Computed values

- ordered MgS0.5Se0.5 (P-4m2, No. 115), +1% biaxial strain in the (001) plane: MACE-MPA-0+D3(BJ) (machine-learned potential) ΔE vs. the undeformed cell 0.706 meV atom⁻¹, ⟨σ_∥⟩ (tension positive) 0.456 GPa